DFT results

DD-RSH-CAM, as a correction to r²SCAN run on SrAlGeN3(010) surface in Cc finished: IP (DD-RSH-CAM, most stable surface) = 5.53 eV, EA (DD-RSH-CAM) = 0.63 eV
DD-RSH-CAM, as a correction to r²SCAN run on CsBSe2(10-11) surface in R-3c (remark: about 0.8 eV less on a face of like energy) finished: IP (DD-RSH-CAM, most stable surface) = 6.43 eV, EA (DD-RSH-CAM) = 1.68 eV
DD-RSH-CAM, as a correction to r²SCAN run on Cs2SnF4 in Pnma, (001) surface finished: IP (DD-RSH-CAM, most stable surface) = 4.81 eV, EA (DD-RSH-CAM) = 0.08 eV
DD-RSH-CAM, as a correction to r²SCAN run on BaSrAl2Si2N6(010) surface in Pmc2_1 finished: IP (DD-RSH-CAM, most stable surface) = 3.72 eV, EA (DD-RSH-CAM) = -0.76 eV
DD-RSH-CAM, with the vacuum from r²SCAN run on Tl2SnB6O12(0001) surface in R-3 finished: IP (DD-RSH-CAM, most stable surface) = 7.31 eV
DD-RSH-CAM, as a correction to r²SCAN run on calcium nitride fluoride(001) surface in Pmmn finished: IP (DD-RSH-CAM, most stable surface) = 2.62 eV, EA (DD-RSH-CAM) = -1.27 eV
DD-RSH-CAM, as a correction to r²SCAN run on Cs4SnF3 in I-43m, (100) surface finished: IP (DD-RSH-CAM, most stable surface) = 3.02 eV, EA (DD-RSH-CAM) = -0.66 eV